Computed values

When Hf₂Ge (space group I4/mcm) is calculated with r2SCAN, the shear modulus is 102 GPa and the Young's modulus is 247 GPa.

We ran r2SCAN+rVV10 on LiTl₂CoCl₆ (space group Fm3̄m) and found that its shear modulus is 17.5 GPa and its Young's modulus is 45 GPa.

When LiEuSb (space group Pnma) is calculated with r2SCAN, the shear modulus is 30.5 GPa and the Young's modulus is 72 GPa.

We ran r2SCAN on Gd₂MoRu₃ (space group P6₃/mmc) and found that its shear modulus is 31 GPa and its Young's modulus is 87 GPa.

We ran r2SCAN+rVV10 on anti-K2NiF4-type Ba₄As₂O and found that its shear modulus is 25 GPa and its Young's modulus is 62 GPa.

We ran r2SCAN+rVV10 on molybdic anhydride (MoO₃) (space group P6₃/m) and found that its shear modulus is 30 GPa and its Young's modulus is 73 GPa.

We ran r2SCAN+U on MnAl₂BO₆ (space group P2₁) and found that its shear modulus is 115 GPa and its Young's modulus is 289 GPa.

When LiScS₂ (space group C2) is calculated with r2SCAN, the shear modulus is 46 GPa and the Young's modulus is 112 GPa.

We ran r2SCAN on ScNiAs (space group Pnma) and found that its shear modulus is 76 GPa and its Young's modulus is 193 GPa.

When KRe₂ON₃ (space group Pm) (without spin polarization) is calculated with r2SCAN+rVV10, the shear modulus is 69.4 GPa and the Young's modulus is 178 GPa.

When Ni₄SnGe₃ (space group Pm) is calculated with r2SCAN, the shear modulus is 57 GPa and the Young's modulus is 150 GPa.

We ran r2SCAN+rVV10 on zinc carbodiimide (ZnCN₂) (space group I4̄2d) and found that its shear modulus is 23 GPa and its Young's modulus is 64 GPa.

When Co₂ZrAl (space group Fm3̄m) is calculated with r2SCAN, the shear modulus is 98 GPa and the Young's modulus is 242 GPa.

We ran r2SCAN on Ni₃SiH (space group P4/mbm) and found that its shear modulus is 74 GPa and its Young's modulus is 200 GPa.

When V₂Ni₃Si (space group P6₃/mmc) (without spin polarization) is calculated with r2SCAN, the shear modulus is 123 GPa and the Young's modulus is 315 GPa.

When Cr2RuO6 (space group P42/mnm) is calculated with PBE, the shear modulus is 96 GPa and the Young's modulus is 252 GPa.

We ran r2SCAN on UReB4 (space group Cmmm) (no spin) and found that its shear modulus is 224 GPa and its Young's modulus is 532 GPa.

When Ba2SrWO6 (space group C2/m) is calculated with r2SCAN, the shear modulus is 35 GPa and the Young's modulus is 95 GPa.

We ran r2SCAN on NiPtTe₂ (space group R3m) and found that its shear modulus is 20 GPa and its Young's modulus is 52 GPa.

We ran r2SCAN on YNiRuSi₂ (space group I4̄m2) and found that its shear modulus is 93.3 GPa and its Young's modulus is 234 GPa.

When Ag₂AuI₃ (space group Cmc2₁) is calculated with r2SCAN+rVV10, the shear modulus is 5 GPa and the Young's modulus is 15 GPa.

When RbTlSe (space group P3m1) is calculated with r2SCAN+rVV10, the shear modulus is 7 GPa and the Young's modulus is 20 GPa.

We ran r2SCAN on Fe₄SiP₃ (space group Pm) (without spin polarization) and found that its shear modulus is 155 GPa and its Young's modulus is 378 GPa.

We ran r2SCAN on Cs₆BiTeF (space group F4̄3m) and found that its shear modulus is 7 GPa and its Young's modulus is 18 GPa.